Calculated properties

| Crystal | Symmetry | System | Method | Result |
|---|---|---|---|---|
| SnOs5Hf4 | R-3m | no spin | r2SCAN meta-GGA | bulk modulus 234 GPa |
| VNbLiO3 | P6_3mc | - | r2SCAN meta-GGA | density 5.63 g/cm³; energy above competing phases 117 meV/atom; cohesive energy 5.90 eV/atom |
| GeSiH6Br2 | Pmc2_1 | - | r²SCAN+D4 | volume 17.6 Å³/atom |
| Ni2Co2H | P-3m1 | - | r2SCAN meta-GGA | density 8.79 g/cm³; cohesive energy 4.15 eV/atom; states at Fermi level 0.754 per eV per atom |